{"compound": "amorphous In-Zn-O with In:Zn = 1:5", "system": "O atom (bonded to 1 In and 3 Zn at 1.95 to 2.05 Å), defect-free quenched configuration #6", "method": "LAK on r2SCAN geometries", "remark": "such values missed their lab check; a learned potential made the glass", "NQCC C_Q for ¹⁷O [MHz]": -3.35}
{"compound": "amorphous In-Ga-O with In:Ga = 2:1", "system": "O atom (bonded to 3 In and 1 Ga; 2.74 Å from the defect) at an O vacancy (charge 0; the missing O was bonded to 3 In and 1 Ga; nearest metals In at 2.0 Å, In at 2.1 Å, In at 2.1 Å, Ga at 2.3 Å and Ga at 4.0 Å)", "method": "LAK on r2SCAN geometries", "remark": "such values missed their lab check; a learned potential made the glass; it may ionize in a larger cell", "NQCC C_Q for ¹⁷O [MHz]": 2.55}
{"compound": "In-Ga-Zn oxide (amorphous, 2:3:1 metal atomic ratio)", "system": "O atom (bonded to 1 In and 2 Ga; 3.26 Å from the defect) at an O vacancy (charge +2; the missing O was bonded to 1 In and 2 Ga; nearest metals Ga at 2.3 Å, Ga at 2.4 Å, In at 2.6 Å, Zn at 2.8 Å and Ga at 3.1 Å)", "method": "r2SCAN meta-GGA", "remark": "such values missed their lab check; a learned potential made the glass; includes a lasting rearrangement of the glass", "NQCC C_Q for ¹⁷O [MHz]": 4.18, "EFG tensor asymmetry": 0.58}
{"compound": "amorphous In-Zn-O with In:Zn = 5:1", "system": "O atom (bonded to 3 In and 1 Zn; 2.74 Å from the defect) at an O vacancy with one H 3.7 Å away (charge -1; as H on metal; the missing O was bonded to 3 In; the metals nearest to the vacant site are In at 1.9 Å, In at 2.0 Å, In at 2.4 Å, In at 2.7 Å and Zn at 4.0 Å)", "method": "HSE06 on r2SCAN geometries", "remark": "such values missed their lab check; a learned potential made the glass; the structure isn't a minimum in HSE06; it may ionize in a larger cell; metals trap two of the electrons, and in HSE06 such forms are almost never as stable as charge +1", "NQCC C_Q for ¹⁷O [MHz]": 2.22}
{"compound": "amorphous In-Ga-O with In:Ga = 1:2", "system": "O atom (bonded to 1 In and 3 Ga; 2.51 Å from the defect) at an O vacancy with one H 2.7 Å away (charge -1; as H on metal; the missing O was bonded to 1 In and 2 Ga; the metals nearest to the vacant site are Ga at 0.8 Å, In at 2.3 Å, Ga at 2.8 Å, Ga at 3.2 Å and Ga at 3.5 Å)", "method": "LAK on r2SCAN geometries", "remark": "such values missed their lab check; a learned potential made the glass; metals trap two of the electrons, and in HSE06 such forms are almost never as stable as charge +1", "NQCC C_Q for ¹⁷O [MHz]": 2.54}
{"compound": "amorphous In-Ga oxide (In:Ga = 3:1)", "system": "O atom (bonded to 4 In; 2.76 Å from the defect) at an O vacancy (charge +2; the missing O was bonded to 2 In and 2 Ga; nearest metals Ga at 2.0 Å, Ga at 2.1 Å, In at 2.6 Å, In at 2.7 Å and In at 3.6 Å)", "method": "LAK on r2SCAN geometries", "remark": "such values missed their lab check; a learned potential made the glass", "NQCC C_Q for ¹⁷O [MHz]": 1.86}
{"compound": "In-Ga-Zn oxide (amorphous, 1:3:2 metal atomic ratio)", "system": "O atom (bonded to 2 Ga and 1 Zn; 3.29 Å from the defect) at interstitial H (charge -1; as H on metal; nearest metals Zn at 1.7 Å, Zn at 1.7 Å, Ga at 2.6 Å, Ga at 3.0 Å and Zn at 3.6 Å)", "method": "r2SCAN meta-GGA", "remark": "such values missed their lab check; a learned potential made the glass; usually not the lowest form at this charge", "NQCC C_Q for ¹⁷O [MHz]": 4.07, "EFG tensor asymmetry": 0.73}
{"compound": "amorphous In-Zn oxide (In:Zn = 1:2)", "system": "O atom (bonded to 4 Zn; 3.26 Å from the defect) at an O vacancy (charge +2; the missing O was bonded to 1 In and 3 Zn; nearest metals Zn at 2.3 Å, In at 2.4 Å, Zn at 2.8 Å, Zn at 2.9 Å and Zn at 3.0 Å)", "method": "HSE06 on r2SCAN geometries", "remark": "such values missed their lab check; a learned potential made the glass", "NQCC C_Q for ¹⁷O [MHz]": 3.02}
{"compound": "amorphous In-Ga-O with In:Ga = 1:1", "system": "O atom (bonded to 2 In and 1 Ga; 3.27 Å from the defect) at an O vacancy (charge 0; the missing O was bonded to 1 In and 2 Ga; nearest metals In at 1.5 Å, Ga at 1.8 Å, Ga at 2.5 Å, Ga at 3.0 Å and Ga at 3.6 Å)", "method": "r2SCAN meta-GGA", "remark": "such values missed their lab check; a learned potential made the glass", "NQCC C_Q for ¹⁷O [MHz]": 4.71, "EFG tensor asymmetry": 0.51}
{"compound": "amorphous In-Ga-O with In:Ga = 1:5", "system": "O atom (bonded to 3 Ga; 2.43 Å from the defect) at an O vacancy holding one H (charge -1; as H on metal; the missing O was bonded to 3 Ga; nearest metals Ga at 1.8 Å, Ga at 1.8 Å, Ga at 2.6 Å, Ga at 3.4 Å and Ga at 3.5 Å)", "method": "r2SCAN meta-GGA", "remark": "such values missed their lab check; a learned potential made the glass; metals trap two of the electrons, and in HSE06 such forms are almost never as stable as charge +1; includes a lasting rearrangement of the glass; the sign means little, as η is near 1", "NQCC C_Q for ¹⁷O [MHz]": 3.51, "EFG tensor asymmetry": 0.95}
{"compound": "In-Ga-Zn oxide (amorphous, 5:1:3 metal atomic ratio)", "system": "O atom (bonded to 1 In and 3 Zn; 2.95 Å from the defect) at an O vacancy holding two H (charge +2; as one H on metal and a hydroxyl; the missing O was bonded to 2 In, 1 Ga and 1 Zn; nearest metals In at 2.2 Å, Zn at 2.2 Å, In at 2.3 Å, Ga at 2.3 Å and In at 3.4 Å)", "method": "HSE06 on r2SCAN geometries", "remark": "such values missed their lab check; a learned potential made the glass", "NQCC C_Q for ¹⁷O [MHz]": 1.54}
{"compound": "amorphous In-Zn oxide (In:Zn = 1:3)", "system": "O atom (of a hydroxyl; neighbours Zn at 2.03 Å (which has 5 O), Zn at 2.19 Å (3 O), Zn at 2.19 Å (5 O); H at 0.977 Å; 0.98 Å from the defect) at interstitial H (charge -1; as a hydroxyl; nearest metals Zn at 2.5 Å, Zn at 2.6 Å, Zn at 2.7 Å, Zn at 2.7 Å and Zn at 2.8 Å)", "method": "r2SCAN meta-GGA", "remark": "such values missed their lab check; a learned potential made the glass; it may ionize in a larger cell; metals trap two of the electrons, and in HSE06 such forms are almost never as stable as charge +1; includes a lasting rearrangement of the glass", "NQCC C_Q for ¹⁷O [MHz]": -5.50, "EFG tensor asymmetry": 0.61}
{"compound": "In-Ga-Zn oxide (amorphous, 3:2:1 metal atomic ratio)", "system": "O atom (bonded to 3 In and 1 Zn; 3.05 Å from the defect) at interstitial H (charge -1; as H on metal; nearest metals Zn at 1.7 Å, In at 1.8 Å, In at 2.6 Å, In at 3.3 Å and Ga at 3.7 Å)", "method": "LAK on r2SCAN geometries", "remark": "such values missed their lab check; a learned potential made the glass; usually not the lowest form at this charge", "NQCC C_Q for ¹⁷O [MHz]": -1.03}
{"compound": "amorphous Ga-Zn-O with Ga:Zn = 2:1", "system": "O atom (bonded to 2 Ga and 2 Zn; 2.92 Å from the defect) at an O vacancy (charge 0; the missing O was bonded to 2 Ga and 1 Zn; nearest metals Ga at 1.4 Å, Ga at 1.7 Å, Zn at 2.1 Å, Ga at 3.5 Å and Ga at 3.8 Å)", "method": "LAK on r2SCAN geometries", "remark": "such values missed their lab check; a learned potential made the glass; the sign means little, as η is near 1", "NQCC C_Q for ¹⁷O [MHz]": 2.87}
{"compound": "amorphous Ga-Zn-O with Ga:Zn = 1:1", "system": "O atom (bonded to 2 Ga and 1 Zn; to 2 Ga and 2 Zn without the defect; 3.03 Å from the defect) at an O vacancy (charge +2; the missing O was bonded to 1 Ga and 3 Zn; nearest metals Ga at 2.1 Å, Zn at 2.7 Å, Zn at 2.8 Å, Zn at 2.9 Å and Ga at 3.2 Å)", "method": "HSE06 on r2SCAN geometries", "remark": "such values missed their lab check; a learned potential made the glass; includes a lasting rearrangement of the glass", "NQCC C_Q for ¹⁷O [MHz]": 6.05}
{"compound": "amorphous Ga-Zn-O with Ga:Zn = 5:1", "system": "O atom (neighbours Ga at 1.83 Å (which has 4 O), Ga at 1.92 Å (4 O), Zn at 1.98 Å (4 O); 2.48 Å from the defect) at an O vacancy holding one H (charge +1; as H on metal; the missing O was bonded to 3 Ga; nearest metals Ga at 1.8 Å, Ga at 2.3 Å, Ga at 3.1 Å, Zn at 3.1 Å and Ga at 3.5 Å)", "method": "HSE06 on r2SCAN geometries", "remark": "such values missed their lab check; a learned potential made the glass", "NQCC C_Q for ¹⁷O [MHz]": 6.26, "EFG tensor asymmetry": 0.54}